Calculated properties

Calculations on ordered Ga₀.₂Al₀.₈As₀.₆Sb₀.₄ in #160 with GGA-PBE (remark: without LO-TO splitting) yield a highest Γ-point phonon frequency of 359 cm^-1.

Calculations on a Fe-for-Pt substitution in PtCo₂Ni in #156 (11.1% Fe) with GGA-PBEsol yield a D(E) averaged from about 0.4 eV below to about 0.4 eV above EF of 0.980 states/eV per atom, a near-EF spin polarization of -55.51 %, a M_tot per cell of 40.78 μ_B and a highest spin moment of any atom of 2.592 μ_B.

Calculations on ordered CuIn₀.₅Al₀.₅O₂ in #12 with HSE yield a theoretical E_gap of 2.19 eV.

Calculations on Co₅Pd₃N₂ in #139 with GGA-PBE yield a theoretical E_gap of 0.00 eV.

With HSEsol, we obtain for the (110) facet of c-boron nitride (9.0 Å film) an ionisation energy of 7.57 eV.

Calculations on N substituting for O (6-fold site) in BaZrO3 in I4/mcm (16.7% N) with TPSS yield a M_tot per cell of 1 μ_B and a highest spin moment of any atom of 0.552 μ_B.

Calculations on the (100) facet of ordered Ba₀.₅Sr₀.₅F₂ in #31 (8.0 Å film) with GGA-PBE yield a theoretical smallest valence-to-conduction band gap at the same k-point of 5.910 eV.

Calculations on ScN (scandium nitride) in #139 (under -3% of biaxial strain in the (001) plane) with GGA-PBE yield a unit-cell parameter a of 3.094 Å and a unit-cell parameter c of 4.602 Å.

Calculations on CoNi₂Si₆ in #71 with MACE-MPA-0 (machine-learned potential) yield a cell volume per atom of 13.2 A^3/atom.

Calculations on the (100) facet of ordered Ge₀.₂Si₀.₈ in #12 (16.9 Å film, hydrogen-capped) with HSE06@PBE yield a CBM depth below vacuum of 3.50 eV.

With HSE06@PBE, we obtain for the (112̄0) facet of NaBiSSe in #160 (4.1 Å film) an ionisation energy of 5.37 eV.

Calculations on a free-standing 2D crystal of gray arsenic (2 layers) with DFT-LDA (remark: doubtful) yield a WF of 4.37 eV. Measurements on As (R-3m) find a work function of 4.72 eV (photoelectric).